- AgMnS2 (P63/mmc): rMS-RPBEl formation enthalpy -0.33 eV atom⁻¹
- TaCoNiAl$_5$ (Pmm2): SOGGA11 formation enthalpy -0.35 eV atom⁻¹
- LiAgAl$_2$Se$_4$ (I$\bar{4}$2m): r²SCAN formation enthalpy -0.97 eV atom⁻¹
- ZrWNbC$_3$ (P3m1): MACE-MPA-0 (machine-learned potential) formation enthalpy -0.46 eV atom⁻¹
- PuS (Pm-3m): vdW-DF2 formation enthalpy -1.76 eV atom⁻¹; vs observed: PuS (Fm-3m): formation enthalpy -105 kcal/mol (298 K)
- Hf$_4$AuIn$_3$ (I4/mmm): r²SCAN formation enthalpy -0.30 eV atom⁻¹
- MoRu (R$\bar{3}$m): HSE (remark: doubtful: it includes the strain energy of another functional's geometry) formation enthalpy 0.18 eV atom⁻¹
- Au2LaLuO6 (R32, no. 155): MS2 (remark: doubtful: it includes the strain energy of another functional's geometry) formation enthalpy -1.66 eV atom⁻¹
- Pb$_2$HgSe$_2$Te (Cm): HSE (remark: doubtful: it includes the strain energy of another functional's geometry) formation enthalpy -0.38 eV atom⁻¹
- RuPd$_3$ (Pm$\bar{3}$m): TM formation enthalpy 0.20 eV atom⁻¹
- Pr$_2$SeH$_4$ (R$\bar{3}$m): r²SCAN formation enthalpy -1.12 eV atom⁻¹
- Sr$_2$MgTe$_3$ (P$\bar{3}$m1): HSE formation enthalpy -1.58 eV atom⁻¹